Simulation summary

When Rh5Si3 (space group Pbam) is calculated with DFT-r2SCAN, the modulus of elasticity in shear is 82 GPa and the Young's modulus E is 217 GPa.
When Ca₂Hf₃ZrC₄O₂ (space group Pmma) is calculated with DFT-r2SCAN, the bulk modulus B0 is 182 GPa.
When Ta₃Re₄Al (space group I4/mmm) is calculated with DFT-PBEsol, the magnetic moment is 0.0 μB per atom.
We ran DFT-r2SCAN on Ba₈Hf₆O₁₉ (space group P4/mmm) and found that its ΔEf is -3.5 eV/atom.
We ran DFT-HSE06 on Li₂LaAlO₄ (space group P3₁21) and found that its calculated energy gap is 5.6 eV.
When InAs₃O₆ (space group P1̄) is calculated with DFT-r2SCAN, the ρ is 4.18 g/cc, the energy relative to the most stable decomposition products is 38 meV atom⁻¹ and the cohesive energy of the solid is 4.18 eV/atom.
When silver metasilicate (Ag₂SiO₃) (space group P2₁2₁2₁) is calculated with DFT-r2SCAN, the ΔEf is -1.6 eV/atom.
When a neutral oxygen vacancy in Mg₃WO₆ (space group R3̄) (O-rich) is calculated with DFT-r2SCAN, the formation energy is 6.2 eV.
When barium metatantalate (BaTa₂O₆) (space group P6₃/mcm) is calculated with r2SCANh, the magnetic moment is 0.0 μB per atom.
We ran DD-RSH-CAM with spin-orbit coupling on BaYAgSeS₂ (space group P2₁/m) and found that its calculated energy gap is 2.0 eV.
When Be4CdPo4Te (space group I-4) is calculated with DFT-r2SCAN, the cell volume per atom is 27 A^3/atom.
We ran r2SCAN+rVV10 on La₆Ge₆V₅S₂₂ (space group P1̄) and found that its largest atom-resolved magnetic moment is 1.76 μB, its magnetic polarization J is 0.00 T and its modulus of the electron spin polarization P(EF) is 0.00 %.
We ran DFT-r2SCAN on ThCo₃ (space group P2₁/m) and found that its bulk modulus B0 is 109 GPa.
We ran r2SCAN+rVV10 on the (100) surface of Zr15Ag2Hg2Sb (space group P42/m) and found that its γ_surf is 2.0 J m⁻².
When TaWC₂ (space group R3̄m) is calculated with DFT-r2SCAN, the cell volume per atom is 11 A^3/atom.
When FeCo₂Sn₃ (space group Cmmm) is calculated with DFT-PBEsol, the ρ is 8.80 g/cc and the density of states at the Fermi energy is 0.97 per eV per atom.